Simulation summary

Q: What does DD-PBE0 on HSE06 geometries give for an Y-on-Al substitution paired with an O vacancy in α-Al2O3 [R-3c] (charge +1, spin 1/2, about C1 symmetry, nucleus: Al with 5 O at 1.75 to 1.97 Å, 3.83 Å from the atom with the most spin)?
A: The aluminum-27 nuclear quadrupole coupling eQV_zz/h is 5.98 MHz and the Voronoi atomic spin population ρ is 0.082 electrons.

Task: estimate the r2SCAN result for an interstitial N2 molecule in amorphous In-Zn oxide (In:Zn = 1:3) (charge 0, as an N2 molecule, with N bonded to In at 2.47 Å, and N bonded to Zn at 2.18 Å) (remark: a learned potential made the glass).
Answer: length of the N-N bond 1.096 Å, highest harmonic wavenumber of the defect with the host atoms frozen 2352 1/cm and ⟨q_Bader⟩ of those N atoms -0.06 e

Task: estimate the binary-encounter-Bethe (BEB) theory on G0W0 levels//ωB97X-D3(BJ) result for gaseous IrO4 (name: iridium tetroxide) (remark: not checked against measurements).
Answer: total electron-impact ionization cross section at 12 eV 0.0686 Å², total electron-impact ionization cross section at 15 eV 0.665 Å², total electron-impact ionization cross section at 20 eV 2.49 Å², total electron-impact ionization cross section at 30 eV 5.68 Å², total electron-impact ionization cross section at 50 eV 8.94 Å² and total electron-impact ionization cross section at 70 eV 10.1 Å²

Task: estimate the PBEsol on rescaled r2SCAN geometries result for an unsupported (010) film with a thickness of 1.17 nm, made of orthorhombic NiSi (nickel silicide) [Pnma] (7 atomic layers, with 3.5 Cl atoms/nm² adsorbed in an ordered layer on the top face, 300 K, current along [001]) (remark: not checked against measurements).
Answer: ballistic conductance per width G/W at -0.2 eV relative to the Fermi level 5.77 G₀/nm, ballistic conductance per width G/W at -0.1 eV relative to the Fermi level 5.95 G₀/nm, ballistic conductance per width G/W at +0.1 eV relative to the Fermi level 6.34 G₀/nm and ballistic conductance per width G/W at +0.2 eV relative to the Fermi level 5.50 G₀/nm

Task: estimate the HSE06 result for Al on Zr's site near the interface of amorphous ZrO2 on amorphous Al2O3 (1.3 Å into the amorphous ZrO2 from interface 1, at a site bonded to 7 O) (remark: one site in one model; shallow levels aren't counted).
Answer: stable charge state q at EF = EV (amorphous ZrO2) 2 e and stable charge state at the CBM of amorphous ZrO2 -1 e

Task: estimate the rev-vdW-DF2 result for a lone N ad-atom directly on InP(110), with no layer in between (remark: not checked against measurements; a lower site may have been missed; the adatom is metastable, as it's lower once it enters or rearranges the surface).
Answer: adsorption energy relative to the free atom (negative = bound) -3.322 eV

Q: What does r2SCAN-D4//ωB97X-D3(BJ) give for gaseous TeCl(NiPr2) (name: chloro(diisopropylamido)tellurium) (remark: not checked against measurements; the ion is at best metastable)?
A: The adiabatic ionization energy is 7.34 eV.

Task: estimate the r2SCAN+rVV10 result for Ca adatom on free-standing O-doped 1H-MoSe2 monolayer (one upper-face Se replaced by O) (at its deepest site).
Answer: out-of-plane position relative to the sheet center plane 3.05 Å, net atomic charge of Ca from Bader analysis 1.38 e, Hirshfeld magnetic moment of Ca 0.30 μ_B, net spin moment 2 μ_B, minimum Ca–O distance 2.11 Å and minimum Ca–Se distance 2.91 Å

Task: estimate the r2SCAN+rVV10 result for a freestanding (211)-oriented antipolar Pbca Hf0.5Zr0.5O2 thin film with a thickness of 5 cation layers (indexed on a 10.0 × 5.2 × 5.1 Å cell, Hf and Zr in alternate planes, with 3 HF taken up on each face per 90 Å² cell) (remark: not checked against measurements; sensitive to the arrangement of H; the k-mesh can miss a band edge).
Answer: ionisation energy on the higher-vacuum-level side 7.85 eV, lower of the two faces' vacuum levels minus the valence band edge energy 7.16 eV, depth of the conduction band minimum below the higher of the two surface vacuum levels 3.40 eV, depth of the conduction band minimum below the lower of the two surface vacuum levels 2.71 eV and theoretical bandgap energy (counting any surface states) 4.46 eV

Task: estimate the harmonic transition-state theory on RPBE//rev-vdW-DF2 result for the reaction CH3CCH* → CH2CCH* + H* on Al-terminated Ni2Al3(10-11).
Answer: log₁₀ of the forward rate constant kf (s⁻¹) at 200 °C 1.2, log₁₀ of the forward rate constant kf (s⁻¹) at 300 °C 3.2, log₁₀ of the forward rate constant kf (s⁻¹) at 400 °C 4.6, log₁₀(k_−1/s⁻¹), reverse step, per site with θ = 1 for each reacting adsorbate, T = 300 °C 2.0 and common logarithm of the reaction probability per molecule striking the surface from the gas at 300 °C 0.0

Task: estimate the G0W0@ωB97X-D3(BJ)//ωB97X-D3(BJ) result for gaseous RhCp(chd) (name: (1,3-cyclohexadiene)(cyclopentadienyl)rhodium) (remark: not checked against measurements).
Answer: negative of the energy of occupied level 25 relative to vacuum, counted from the highest, degenerate levels grouped 26.8 eV

Task: estimate the r2SCAN on r2SCAN+rVV10 geometries result for a Hf atom (in C4H12HfN2; bonded to 2 N, and to 4 O of the surface) of the adsorbed product of the step Hf(NMe2)3* → Hf(NMe2)2* + NMe2* (earlier: Hf(NMe2)4 dissociates at its bond to NMe2) on clean anatase TiO2(101) (coverage 0.86 per nm²) (remark: the product may have lower forms).
Answer: Bader effective charge of hafnium in the ground state 2.56 e, Bader charge of Hf with the core hole (hole charge included) 2.65 e and adsorbate's uptake of Bader electrons in response to core ionisation (overstates the charge transfer) 0.45